the Ag2V3S6Te(10-10) surface in P-62m (slab thickness = 4.7 Å) was studied in DFT (r2SCAN), where its work function equals 5.13 eV.
A film, in (10-10) orientation, of CaAg2In (thickness t ≈ 8 Å (ordered-cell indices), Cd substitution at the outermost Ag sites) was studied in DFT (PBEsol), where its work function equals 3.42 eV.
The (11-20) surface of LaAuAs in P63/mmc (4.4 Å film) was studied in hybrid DFT (HSE06), where its work function equals 3.89 eV.
The (101) surface of MgLa2Cu2 in P4/mbm (3.5 Å film) was studied in optPBE-vdW, where its work function equals 3.15 eV.